First-principles data

crystal & space group & case & functional & remark & result \\
\hline
selenium(IV) oxide & P2$_{1}$2$_{1}$2$_{1}$ & +3.6% [100]/[001] shear strain & rev-vdW-DF2 & - & E(ε) − E(0) 1.034 meV per atom; shear stress 0.621 GPa \\
Co1 La1 & P6$_{3}$/mmc & +1% (0001) biaxial strain & MACE-MPA-0 (machine-learned potential) & - & E(ε) − E(0) 1.679 meV per atom; half-trace of the in-plane stress tensor (compression negative) 1.208 GPa \\
TaZn7 & Fm-3m & +3% uniaxial strain along [111] & DFT-PBEsol & doubtful & E(ε) − E(0) 5.055 meV per atom \\
Al3 Fe4 Mn1 & P4/mmm & under uniaxial strain of +2% in the [001] direction, other dimensions fixed & PET-OMat-S (machine-learned potential) & - & E(ε) − E(0) 3.297 meV per atom; uniaxial stress (tension positive) 4.428 GPa \\
MnPdN2 & I-42d & -1.2% uniaxial strain along [100] & PET-MAD-S 1.6 (machine-learned potential) & - & E(ε) − E(0) -1.267 meV per atom; uniaxial stress (tension positive) 0.829 GPa \\
KNbS3 & Amm2 & -1.2% uniaxial strain along [001] & optPBE-vdW & doubtful: it relaxed to a cell whose proportions differ from the given one's by over 8% & E(ε) − E(0) 0.131 meV per atom; uniaxial stress (tension positive) -0.096 GPa \\
Cu2ZnSnS4 & Pmn21 & +2.4% biaxial strain in the (010) plane & DFT-PBEsol & - & E(ε) − E(0) 8.823 meV per atom; half-trace of the in-plane stress tensor (compression negative) 3.082 GPa \\
wurtzite indium(III) arsenide & P6$_{3}$mc & +0.8% (10$\bar{1}$0) biaxial strain & DFT-PBEsol & - & E(ε) − E(0) 0.895 meV per atom; half-trace of the in-plane stress tensor (compression negative) 0.809 GPa \\
Rb2 S4 Se1 Te1 & P1 & +1.2% [001] uniaxial strain & r2SCAN+D3(BJ)-ATM & - & E(ε) − E(0) 0.183 meV per atom; uniaxial stress (tension positive) 0.169 GPa \\
ordered Si$_{0.125}$Ge$_{0.875}$ & P$\bar{4}$m2 & +3% [001] uniaxial strain & Tersoff (force field) & - & E(ε) − E(0) 7.046 meV per atom; uniaxial stress (tension positive) 3.397 GPa \\
A15 Ta$_{3}$Au & - & under uniaxial strain of +2.4% in the [110] direction, other dimensions fixed & CHGNet 0.3.0 (machine-learned potential) & - & E(ε) − E(0) 8.294 meV per atom; uniaxial stress (tension positive) 6.087 GPa \\
IrPdGe & P4/nmm & +2% biaxial strain in the (100) plane, other dimensions held & PET-OMAD-S (machine-learned potential) & - & E(ε) − E(0) 15.61 meV per atom; half-trace of the in-plane stress tensor (compression negative) 7.707 GPa \\
Al1 B1 N2 & P3m1 & +0.75% (0001) biaxial strain & DFT-PBEsol & - & E(ε) − E(0) 1.478 meV per atom; half-trace of the in-plane stress tensor (compression negative) 4.035 GPa \\
F2 H1 Li1 & R$\bar{3}$m & +4.5% (11$\bar{2}$0) biaxial strain & DFT (LDA) & - & E(ε) − E(0) 14.73 meV per atom; half-trace of the in-plane stress tensor (compression negative) 6.875 GPa \\
moganite (silicon dioxide) & - & +3% [010]/[001] shear strain & DFT-PBEsol & - & E(ε) − E(0) 0.394 meV per atom; shear stress 0.337 GPa \\
Hf4 Mg1 N5 & I4/m & +1.5% [001] uniaxial strain & DFT-r2SCAN & doubtful & E(ε) − E(0) 3.958 meV per atom \\
Mn4 Nb1 W1 & P$\bar{3}$m1 & +1% (0001) biaxial strain & r2SCAN+SOC & - & E(ε) − E(0) 3.522 meV per atom; half-trace of the in-plane stress tensor (compression negative) 4.622 GPa \\
Ag2 Cu7 & P$\bar{3}$1m & +4.5% [0001]/[1$\bar{1}$00] shear strain & EAM (force field) & - & E(ε) − E(0) 3.371 meV per atom; shear stress 1.813 GPa \\
barium cuprate & Cmmm & +1.6% [010] uniaxial strain & DFT-HSE06 & - & E(ε) − E(0) 2.770 meV per atom; uniaxial stress (tension positive) 3.623 GPa \\
hafnium(II) oxide & P$\bar{6}$2m & -2% [11$\bar{2}$0] uniaxial strain & MACE-MPA-0 (machine-learned potential) & - & E(ε) − E(0) 1.315 meV per atom; uniaxial stress (tension positive) -1.618 GPa \\
silyl fluoride & P2$_{1}$/c & +0.75% [001]/[010] shear strain & rVV10 & - & E(ε) − E(0) 0.006 meV per atom; shear stress 0.016 GPa \\
Al2 Cu1 Ir2 Mn1 Zr2 & Fmm2 & +2.25% biaxial (100) strain at constant perpendicular cell length & MACE-MPA-0 (machine-learned potential) & - & E(ε) − E(0) 15.00 meV per atom; half-trace of the in-plane stress tensor (compression negative) 6.447 GPa \\
Mn1 S2 Te1 & R$\bar{3}$m & +2% biaxial (0001) strain at constant perpendicular cell length & DFT (LDA) & - & E(ε) − E(0) 9.430 meV per atom; half-trace of the in-plane stress tensor (compression negative) 3.753 GPa \\
Al3 Zr5 & I4/mcm & -1.5% [001] uniaxial strain & DFT-r2SCAN & - & E(ε) − E(0) 2.385 meV per atom; uniaxial stress (tension positive) -2.334 GPa \\
As2 Br2 Mo1 W1 & P3m1 & +2% (0001) biaxial strain & PET-MAD-S 1.6+D3(BJ) (machine-learned potential) & - & E(ε) − E(0) 9.402 meV per atom; half-trace of the in-plane stress tensor (compression negative) 3.575 GPa \\
Ni3 Ti2 & Cmcm & +2% [100] uniaxial strain & MACE-MPA-0 (machine-learned potential) & - & E(ε) − E(0) 2.190 meV per atom; uniaxial stress (tension positive) 2.660 GPa \\
O1 S2 Sc6 Se6 & Imm2 & -3.6% biaxial (001) strain at constant perpendicular cell length & PET-MAD-S 1.6 (machine-learned potential) & - & E(ε) − E(0) 10.86 meV per atom; half-trace of the in-plane stress tensor (compression negative) -1.745 GPa \\
Ag1 Lu1 O2 & P6$_{3}$/mmc & +1.12% [0001]/[1$\bar{1}$00] shear strain & DFT-r2SCAN & - & E(ε) − E(0) 0.033 meV per atom; shear stress 0.082 GPa \\
TaPb2 & Fddd & +3% uniaxial strain along [010] & PET-OMat-S (machine-learned potential) & - & E(ε) − E(0) 7.323 meV per atom; uniaxial stress (tension positive) 2.998 GPa \\
Y4Au4SiGe3 & Cm & +2.4% biaxial strain in the (010) plane, other dimensions held & MACE-MPA-0 (machine-learned potential) & - & E(ε) − E(0) 14.35 meV per atom; half-trace of the in-plane stress tensor (compression negative) 4.336 GPa \\
Co2 Er1 Zr1 & Fm$\bar{3}$m & +3% (110) biaxial strain & MACE-MPA-0 (machine-learned potential) & - & E(ε) − E(0) 13.65 meV per atom; half-trace of the in-plane stress tensor (compression negative) 3.996 GPa \\
As2 Ba1 O11 Ta2 & R$\bar{3}$m & +3% [1$\bar{1}$00]/[11$\bar{2}$0] shear strain & SevenNet-l3i5 (machine-learned potential) & - & E(ε) − E(0) 2.289 meV per atom; shear stress 1.504 GPa \\